Computed values

According to GGA-PBEsol, Sc2AlO3(BO3) (C2/m, #12) has a volume per atom of 11 Å3/atom. At the r²SCAN level, BaNiS2 (P4/nmm, #129) shows a density of 4.82 g/cm³, an energy relative to competing phases of 22 meV atom⁻¹, an E_coh per atom of 4.58 eV/atom and a total density of states (TDOS) at EF of 0.30 per eV per atom. Experiment gives it a density of 4.93 g/cm³ (tetragonal, single crystal, from cell volume, X-ray). According to optB86b-vdW, TlSbS2 (C2/c) has a formation enthalpy of -0.4 eV/atom. At the strained cells' stresses (r²SCAN+rVV10) level, BeIBr (Pmm2) (temperature: 300, carriers: holes, doping: 19) shows a P-wave modulus (AMSET input) of 39 GPa.